[DFT-PBEsol] CaPd2Au4 in I4/mmm, no. 139: modulus of elasticity in shear = 40 GPa, Young's modulus (Y) = 108 GPa
[DFT-r2SCAN] PtZn2Ga in F-43m, no. 216: D_calc = 11.37 g cm⁻³, energy relative to competing phases = 203 meV atom⁻¹, atomisation energy per atom = 3.13 eV per atom, DOS at E_F = 0.23 per eV per atom
[DFT-r2SCAN] MnFeCo2 in P4/mmm, no. 123: volume per atom = 11.5 Å³ per atom
[r2SCAN+rVV10] Ga4SnSb2Te in I-42m, no. 121: aa component of the lattice thermal conductivity tensor at 300 K (BTE with r2SCAN force constants) = 14.77 W/m·K, κ_lat,b (300 K, BTE, r2SCAN) = 14.77 W/m·K, lattice thermal conductivity along [001] at 300 K obtained by solving the BTE with r2SCAN force constants = 13.46 W/m·K, phonon MFP at 50% of cumulative κ_L at 300 K from the Boltzmann transport equation with r2SCAN = 190.9 nm, r2SCAN-BTE orientationally averaged lattice thermal conductivity at 300 K in the isotopically pure limit = 14.59 W/m·K, four-phonon contribution to the total scattering rate of heat-carrying phonons at 300 K (BTE, r2SCAN) = 13.1 %